DFT results

[RPBE] fluorine impurity at the (11-22)[1-100] symmetric tilt boundary in hexagonal close-packed ruthenium, 1 solute atom per 0.95 nm² (remark: the same calculation in r2SCAN missed its lab check): E_seg at the most favorable segregation site, relative to a substitutional site in bulk Ru (negative if bound) = -0.93 eV